First-principles data

compound	symmetry	case	theory	average bond length from S to its 3 closest atoms [angstrom]	average bond length from Se to its 3 closest atoms [angstrom]
ZrWSn2Se4S4	P2	2/2 superlattice	r²SCAN	2.557	2.696